DFT results

DFT-HSE06 gives Ge5As2Te8 (P-3m1) a calculated band gap of 0.24 eV.